Calculated properties

| compound | symmetry | system | functional | remark | result |
|---|---|---|---|---|---|
| SrAg3Al2 | P6/mmm, #191 | under uniaxial strain of +3% in the [0001] direction, other dimensions fixed | DFT (r2SCAN) | doubtful | strain energy Es 7.119 meV atom⁻¹ |
| CrRh | Pmma, #51 | [010]–[001] shear strain: +5.4% | LAK | - | density of states within about 0.2 eV of the Fermi energy 1.062 states/eV per atom; ⟨vF⟩ 3.405 10⁵ m/s |
| MnCo2Ni8 | C2/m, #12 | - | MS-PBEl | - | density of states within about 0.4 eV of the Fermi energy 0.830 states/eV per atom; spin polarisation near the Fermi level -56.34 %; highest spin moment of any atom 3.448 μB |
| PdNi5 | P-62m, #189 | - | DFT-PBEsol | - | S-wave velocity of the polycrystalline material 2.749 km/s; θD from the mean sound velocity 411.2 K |